initially bare amorphous InGaZnO4, then modified (added HBr: 1.7 per nm²), recoil ejection of Br from the surface, kick along the outward normal to the Br atom, which has 1 Br-Ga bond to the surface and lies 0.52 Å below the highest atom, 1.16 nm² cell at 0 K / r²SCAN molecular dynamics (remark: not checked against measurements; a learned potential made the glass) / est. post-escape outward K.E. of Br (recoil energy 4.917 eV): 0.11 eV / est. post-escape outward K.E. of Br (recoil energy 5.836 eV): 1.28 eV
clean Ru(0001) surface, F atom (bonded to Ti, and to Ru of the surface; F-Ti 1.93 Å, F-surface Ru 2.19 Å; one of 2 alike) of intact adsorbed TiF4, θ = 0.99 nm⁻² / RPBE ΔSCF on r²SCAN+rVV10 geometries (remark: its lab check passed, but had no case like this) / F 1s core-level binding energy (CLBE, Fermi-level reference, aligned to one measured peak): 683.67 eV
β-Si3N4(0001) with 6.0 NH2 and 6.0 NH per nm², reaction N-H* + B2H6 → N-B2H5* + H2 (first ligand exchange), 1.50 nm² cell / RPBE//r²SCAN+rVV10 (remark: r2SCAN+rVV10 missed its lab check on barriers; a higher saddle may lie on the way; other bonds change too; the saddle covers only a later part of the step; the saddle covers only part of the step) / reverse activation energy from the adsorbed products: 1.89 eV
InP, Cd-Cd pair (Cd_In–Cd_In), charge -1, spin 1/2, about C2v symmetry, nucleus: Cd with 4 P at 2.54 to 2.60 Å, part of the defect, 2.6 Å from the atom with the most spin, mean of 2 alike / PBEsol on HSE06 geometries (remark: probably depends on the cell's size) / ∫(ρ↑ − ρ↓) dV over the atom's Voronoi cell: 0.023 electrons